When LaCoAs2 in P4/nmm is calculated with hybrid DFT (HSE06), the mean density of states in a window of roughly ±0.2 eV centred on EF is 0.477 states/eV per atom, the DOS spin polarization near EF is 6.21 % and the maximum local spin moment is 0.916 μ_B.

When the Ge₄Pt₂Rh(010) surface in C2/m (5.0 Å film) is calculated with DFT (r2SCAN), the mean density of states in a window of roughly ±0.2 eV centred on EF is 0.436 states/eV per atom.

When zirconium replacing hafnium in AlHfIr₂Sr in I4̄m2 (1 in 5) is calculated with hybrid DFT (HSE06), the substitution energy E_sub is 0.1 eV.

When the BeSTe₂Zn₂(101̄0) surface in P6₃mc (3.5 Å film) is calculated with hybrid DFT (HSE06), the calculated energy band gap is 2.9 eV.

When Br₄FeTl in Pnna is calculated with DFT (r2SCAN) (remark: not the ground state), the maximum local spin moment is 3.854 μ_B.

When a two-dimensional (2D) nanosheet of CrO₆Pd₂ is calculated with PBEsol+U, the VBM depth below vacuum is 7.5 eV.

We ran r2SCAN+D3(BJ) on antimony replacing mercury in FHHgO in P2₁2₁2₁ (1 in 8) (remark: doubtful) and found that its substitution energy E_sub is -1.3 eV.

We ran PET-MAD-S 1.6 (machine-learned potential) on the AgGaS₄Zn₂(100) surface in I4̄2m (8.2 Å film) and found that its surface energy per unit area is 0.8 J m⁻².

When Al₂As₅Ga₂In₃P₂ in Cm is calculated with hybrid DFT (HSE06), the mean Al–neighbor distance (4 nearest neighbors) is 2.454 Å and the mean Ga–neighbor distance (4 nearest neighbors) is 2.474 Å.

When TiCrMnAl in F-43m is calculated with DFT (LDA), the calculated energy band gap is 0.0 eV.

When the Au₂BaSn(112̄0) surface in R3̄m (11.9 Å film) is calculated with hybrid DFT (HSE06), the calculated energy band gap is 0.0 eV.

We ran DFT (r2SCAN) on W4Ta7Mo5 in P-43m and found that its mean density of states in a window of roughly ±0.4 eV centred on EF is 0.635 states/eV per atom and its formation energy referenced to the Fm3̄m phases of WMo₃ and WTa₃ is -121.9 meV atom⁻¹.

When the KRbSe₅(010) surface in Cm (16.8 Å film) is calculated with hybrid DFT (HSE06), the surface energy per unit area is 0.2 J m⁻².

When Ni substituting for Ir in TiIrCuAl in F-43m (1 in 8) is calculated with AM05, the mean density of states in a window of roughly ±0.4 eV centred on EF is 0.625 states/eV per atom.

When a neutral Cd-on-Zn antisite (site 1 of 3) in Cd4HgZn3Se8 in Cm (32-atom cell, from the pure elements) is calculated with PET-OMAD-S (machine-learned potential), the formation energy E_f is 0.2 eV.

When the La₄Se₅Y(110) surface in I4/mmm (8.9 Å film) is calculated with hybrid DFT (HSE06), the mean density of states in a window of roughly ±0.2 eV centred on EF is 0.372 states/eV per atom.

When the (111) facet of cubic potassium hexabromoiridate(IV) (5.9 Å film) is calculated with r2SCAN+SOC (remark: doubtful: it includes the strain energy of another functional's geometry), the surface energy per unit area is 0.1 J m⁻².

We ran DFT-PBEsol on O₄Sr₂Ta in I4/mmm and found that its mean density of states in a window of roughly ±0.2 eV centred on EF is 0.347 states/eV per atom, its Voigt–Reuss–Hill shear modulus is 65.70 GPa, its Young's modulus (Voigt–Reuss–Hill average) is 171.2 GPa, its C11 is 305.7 GPa, its C12 is 54.10 GPa and its C13 is 82.51 GPa.

When tin replacing gallium (16-fold site) in Ga₃N₂Y₇ in P2/m (1 in 6) is calculated with hybrid DFT (HSE06), the substitution energy E_sub is -0.6 eV.

When Ge₃Pt₂SiTi₄ in Amm2 is calculated with DFT (r2SCAN), the mean Ge–neighbor distance (9 nearest neighbors) is 2.619 Å.

We ran hybrid DFT (HSE06) on a neutral indium-on-iridium antisite defect in InIrMg₂O₆ in R3 (40-atom cell) (remark: not the ground state) and found that its calculated max. energy gap near EF is 1.801 eV, its calculated HOMO-LUMO energy gap ΔEHL is 0.413 eV, its total spin magnetic moment of the cell is 8 μ_B and its maximum local spin moment is 1.249 μ_B.

We ran hybrid DFT (HSE06) on YbBi2O4I in P4/mmm and found that its mean density of states in a window of roughly ±0.4 eV centred on EF is 0.421 states/eV per atom.

When ordered CdS₀.₂Se₀.₈ in I4̄m2 is calculated with DFT-PBEsol, the harmonic average of the effective mass of holes over crystal directions is 0.158 m₀, the Voigt–Reuss–Hill shear modulus is 15.81 GPa, the Young's modulus (Voigt–Reuss–Hill average) is 43.19 GPa, the C11 is 80.34 GPa and the C12 is 33.68 GPa.

We ran BLYP+U on Lu2VBiO8 in I-4 and found that its calculated energy band gap is 1.9 eV.

We ran DFT (r2SCAN) on ordered PdIn₀.₇₅Al₀.₂₅ in R3 and found that its mean density of states in a window of roughly ±0.4 eV centred on EF is 0.283 states/eV per atom.

When nickel replacing zinc (next to 4 Au and 4 Rh) in AuRh₃Zn₄ in Pmmm (1 in 16) is calculated with MS1 (remark: doubtful: it includes the strain energy of another functional's geometry), the substitution energy E_sub is 1.2 eV.

When Mo₂TaW in P4/mmm is calculated with DFT (r2SCAN), the mean density of states in a window of roughly ±0.4 eV centred on EF is 0.448 states/eV per atom.

When BrClPb in Pnma is calculated with hybrid DFT (HSE06), the calculated energy band gap is 4.4 eV.

When the AuPdSb₂Sn₆(100) surface in C2 (5.8 Å film) is calculated with r2SCAN+SOC (remark: doubtful: the cells may differ in a second way, such as a distortion that only some of them made, so their differences needn't come from the stated change), the electron work function is 4.0 eV.

We ran optB86b-vdW on MnNi₃Te₄ in P4̄3m (remark: not the ground state) and found that its magnetic moment per atom is 0.3 Bohr magnetons per atom.

We ran SG4 on Cd₅STe₆Zn₂ in P1 and found that its calculated max. energy gap near EF is 0.645 eV and its calculated HOMO-LUMO energy gap ΔEHL is 0.645 eV.

When mercury replacing silver in AgAuCu₂Sn₂ in C2/c (1 in 6) is calculated with hybrid DFT (HSE06), the mean density of states in a window of roughly ±0.4 eV centred on EF is 0.284 states/eV per atom.